First-principles data

slab model of the orthorhombic Pca21 Hf0.5Zr0.5O2 (101) surface (free-standing, 8 cation layers), polar axis c, Hf and Zr in alternate planes, with 1 × (O added as a peroxide) on each face per 37 Å² cell
functional: r²SCAN+rVV10
remark: not checked against measurements; it may have no barrier to the lower form; only metastable
projection of the mid-slab polar displacement onto its bulk direction, normalized by the bulk magnitude: 42 %
modulus of the in-plane polar displacement uIP (cations relative to anions, slab centre): 0.140 Å
mid-slab polar offset of cations from anions in the direction of the positive surface: 0.050 Å